First-principles data

Formula  Space group  Case  Functional  Remark  Result
OH-terminated amorphous HfO2 (6.7 OH nm⁻²)  -  reaction O-H* + Hf(MeCp)2Me(OMe) → O-Hf(MeCp)2Me* + MeOH (Hf(MeCp)2Me(OMe) = methoxo(methyl)bis(methylcyclopentadienyl)hafnium) at a full inhibitor layer of aniline (bound by aniline + OH* → C6H6N* + H2O; 4.2 per nm²), less one molecule per cell,, surface cell area 1.19 nm²  ωB97M-V//r2SCAN+rVV10  not checked against measurements; a surface atom is drawn up, over an unknown barrier; one patch of a glass that a learned potential made  reaction energy to the adsorbed products, relative to the separated reactants 0.45 eV; reaction energy to the fully separated products, referenced to the separated reactants 0.93 eV
amorphous indium gallium zinc oxide with an atomic ratio of In:Ga:Zn = 3:1:1  -  O atom (bonded to 3 In at 2.06 to 2.15 Å) (the lower in coupling of 2 such), melt-quench model no. 1, without defects  DFT (r2SCAN)  such values missed their lab check; a learned potential made the glass  ¹⁷O quadrupolar coupling constant C_Q -3.02 MHz; electric field gradient asymmetry parameter 0.57
ditantalum nitride  P-31m  Al_Ta  optB86b-vdW on r2SCAN geometries  not checked against measurements  defect formation energy of dissolved Al, chemical potentials fixed by bulk Al and bulk Ta 1.36 eV
surface reaction OH_ad → H_ad + O_ad on Ru(0001) in the presence of 5.9 preadsorbed I per nm²  -  supercell area of 1.02 nm²  harmonic transition-state theory on optB88-vdW//rev-vdW-DF2  the same calculation in rev-vdW-DF2 missed its lab check on clean surfaces' barriers  log10 of the forward rate constant in s⁻¹ at 200 °C -0.1; log10 of the forward rate constant in s⁻¹ at 300 °C 2.1; log10 of the forward rate constant in s⁻¹ at 400 °C 3.6; log10 of the reverse rate constant in s⁻¹ at 300 °C, per site at unit coverages 1.1
amorphous SiO2 with 4.1 OH per nm²  -  surface O atom (bonded to Si, and to Si of the adsorbate; 0.3 Å below the adsorbate-free surface's top heavy atom; one of 2 alike) beside the adsorbed product of the step O-H* + O-SiHCl2* → (O)2SiHCl* + HCl (earlier: SiHCl3 binds at O-H and loses Cl as HCl), coverage 0.69 per nm²  r2SCAN ΔSCF on r2SCAN+rVV10 geometries  its lab check passed, but had no case like this; one small patch, and a learned potential made the glass; the surface is metastable, as it has a lower form; the product may have lower forms  O 1s XPS peak position on a binding-energy scale zeroed at the adsorbate-free surface's vacuum level and calibrated with one measured line 538.40 eV; O 1s CLS relative to the substrate component 0.19 eV; O 1s BE shift from the substrate line (initial-state part only) 0.07 eV; O 1s final-state shift vs. the substrate line 0.12 eV
(110) surface of tungsten carrying 0.9 Cl per nm² on the terrace  -  etch step *WO + *Cl → WOCl(g) (the W is an adatom, and takes Cl from the terrace), 1.13 nm² supercell  RPBE//r2SCAN+rVV10  not checked against measurements; the open-shell product is less sure  ΔE_rxn including desorption of the products 4.60 eV; energy to desorb the gaseous product 3.63 eV; energy to desorb the gaseous product from its lowest-energy adsorbed form found 5.30 eV
reaction C2H4* → 2 CH2* on Al-terminated θ-CuAl2(001)  -  -  harmonic transition-state theory on r2SCAN+rVV10//rev-vdW-DF2  the same calculation in rev-vdW-DF2 missed its lab check on barriers; the surface itself rearranges  log10 of the forward rate constant in s⁻¹ at 200 °C -6.3; log10 of the forward rate constant in s⁻¹ at 300 °C -2.9; log10 of the forward rate constant in s⁻¹ at 400 °C -0.4; log10 of the reverse rate constant in s⁻¹ at 300 °C, per site at unit coverages -11.0; reactive sticking coefficient at 300 °C (log10) -7.3
the asymmetric 46.8° grain boundary (1 -12 8)/(14 -3 2) (Σ19) in fcc Cu  -  -  DFT (PBEsol)  not checked against measurements  excess energy of the grain boundary per unit area 0.78 J m-2
wurtzite AlN  P63mc  B on Al's site next to interstitial H, charge +1, Cs symmetry, local vibrational mode: the 2nd highest of 3  DFT (r2SCAN)  -  harmonic frequency 969 1/cm; wavenumber ν̃ in the harmonic approximation for ²H on the defect's H site 961 1/cm; harmonic wavenumber ν̃ after ¹¹B → ¹⁰B isotope substitution of the defect boron atom 995 1/cm
aqueous cleavage of the Ge-H bond of GeH(GeH3)2-H (a cluster model of germanium) by HF with H3O⁺  -  3 additional explicit water molecules, 1 M preassociated etchant, direct pathway without adduct formation  ωB97M-V/C-PCM//B3LYP-D4  this method missed its lab check  Gibbs free energy of the reactant complex relative to the separated reactants at 25 °C 63.5 kJ mol⁻¹; Gibbs free energy of activation for Ge–F bond formation, Ge–H bond cleavage and 3 H transfers at 25 °C relative to the separated reactants 148.6 kJ mol⁻¹; ΔG_PC relative to isolated reactants (T = 25 °C) 22.5 kJ mol⁻¹
beta-silicon nitride  P6_3/m  N_Si, charge -2, spin 1/2, about C1 symmetry, nucleus: N with 1 N at 1.42 Å and 2 Si at 1.75 to 1.78 Å, 1.42 Å from the atom with the most spin  hybrid DFT (HSE06)  -  smallest-magnitude principal value of the ¹⁴N hyperfine tensor -5.45 MHz; ¹⁴N HFC principal value A_ii (second largest in magnitude) -6.43 MHz; largest-magnitude principal component of the nitrogen-14 hyperfine interaction 16.7 MHz; core contribution to A_iso(¹⁴N) -6.83 MHz
bare Mo(110)  -  reaction Mo(NMe2)4 → C8H23MoN4* + H* (by C-H scission; Mo(NMe2)4 = tetrakis(dimethylamido)molybdenum) at a full inhibitor layer of acetic acid (bound by AcOH → C2H3O* + O* + ½ H2; 3.9 per nm²), 1.54 nm² cell, gas at 10 Pa  transition-state theory on rev-vdW-DF2//r2SCAN+rVV10  not checked against measurements; a product has no bond to the surface, and might desorb; an unconfirmed saddle; assumes that the H is carried off; the adsorbed precursor is ionized, so this holds only at about one per cell; with estimated vibrations  log10(net TOF / s⁻¹) at 150 °C, without competing reactions -7.2; log10(net TOF / s⁻¹) at 250 °C, without competing reactions -6.9; log10(net TOF / s⁻¹) at 350 °C, without competing reactions -6.6